| formula | space group | system | method | remark | result |
|---|---|---|---|---|---|
| amorphous indium gallium zinc oxide (In:Ga:Zn = 1:2:1 in atomic ratio) with interstitial hydrogen | - | Fermi level at the conduction band minimum, against ½H2 | HSE | a learned potential made the glass; the activation energy is too high, to judge by measurements | σ over samples of min E_f + Em (long-range), charge +1 0.15 eV |
| InP | - | oxygen-sulfur pair (O_{P}–S_{P}), charge +1, spin 1/2, about Cs symmetry, nucleus: In with 1 O at 2.30 Å and 3 P at 2.57 to 2.59 Å, 3.74 Å from the atom with the most spin, mean of 2 alike | r²SCAN on HSE06 geometries | this charge is never the stable one | spin-up minus spin-down electron count in the atom's Voronoi cell 0.069 electrons |
| AlCl₂* → AlCl* + Cl* step on an Rh(111) surface pre-dosed with 9.9 AlCl per nm² | - | 1.01 nm² cell | optB88-vdW//rev-vdW-DF2 | this method puts whole depositions too far uphill; an adsorbed state may be short-lived; the layer rearranges into a higher form than its reference, and a lower one may exist | energy of reaction with all species adsorbed separately 2.81 eV |
| CH₂CH₂I on the (110) surface of molybdenum precovered with 10.7 fluorine atoms per nm² | - | 1.12 nm² cell | r²SCAN+rVV10//rev-vdW-DF2 | the same calculation in rev-vdW-DF2 missed its lab check on clean surfaces; the layer rearranges into a higher form than its reference, and a lower one may exist; an adsorbed state may be short-lived; the layer has a lower arrangement that the search missed | reaction energy to form it from the gases CH₄, HI and H₂ 0.76 eV |
| amorphous oxide of In and Zn in the atomic ratio 2:1 | - | O atom (bonded to 2 In and 1 Zn; to 3 In and 1 Zn without the defect; 3.73 Å from the defect) at interstitial H (charge +1; as a hydroxyl; nearest metals Zn at 2.5 Å, In at 2.6 Å, In at 2.6 Å, Zn at 2.7 Å and In at 2.8 Å) | LAK on r²SCAN geometries | such values missed their lab check; a learned potential made the glass | ¹⁷O quadrupole coupling C_Q (eQV_zz/h) 3.52 MHz |
| TiC | Fm3̄m, #225 | palladium incorporated on the titanium sublattice (Pd_{Ti}) | RPBE on r²SCAN geometries | not checked against measurements | solution energy of Pd relative to bulk Pd and bulk Ti 4.87 eV |
| pristine Ni(111) | - | ordered monolayer of the phosphonic acid C6H7O3P (R-PO(OH)2 → RPO3* + H2, R = phenyl), 3.21 molecules per nm², 1 per cell | optB88-vdW on rev-vdW-DF2 geometries | not checked against measurements | reaction energy per molecule relative to the uncoated surface and gas-phase molecules (negative = favorable) -1.28 eV |
| hydroxylated monoclinic HfO2(-111), with 2.3 terminal OH and 2.3 bridging OH per nm² | - | Ir atom (in C10H14IrO4; bonded to 4 O, and to 2 O of the surface) of the adsorbed product of the step O-H* + Ir(acac)3 → O-Ir(acac)2* + Hacac, coverage 0.76 per nm² | PBEsol ΔSCF on r²SCAN+rVV10 geometries | not checked against measurements; the product may have lower forms; less sure for a transition metal in a compound | core-level Ir 4f7/2 binding-energy shift (relative to Ir bonded to 6 O in gaseous Ir(acac)3) 0.08 eV |